ωB97X-D3(BJ) gives gaseous dmp⁻ (singlet, anion of: 3-dimethylaminopropyl radical) a least positive Hirshfeld charge on one CH2 group of -0.66 e, a most positive Hirshfeld charge on one CH2 group of -0.02 e, a Hirshfeld charge on the N atom of -0.20 e and a Hirshfeld charge on each CH3 group of 0.01 e.
ωB97X-D3(BJ) predicts that gaseous pyrrolidine has a least positive Hirshfeld charge on one CH2 group of 0.00 e, a most positive Hirshfeld charge on one CH2 group of 0.06 e and a Hirshfeld charge on the NH group of -0.11 e.
ωB97X-D3(BJ) predicts that gaseous (CH2SiH2)2⁺ (doublet, cation of: 1,3-disilacyclobutane) has a least positive Hirshfeld charge on one CH2 group of -0.06 e, a most positive Hirshfeld charge on one CH2 group of 0.12 e, a Hirshfeld charge on each SiH2 group of 0.47 e, a lowest Hirshfeld spin population on one CH2 group of 0.02, a highest Hirshfeld spin population on one CH2 group of 0.59 and a Hirshfeld spin population on each SiH2 group of 0.19.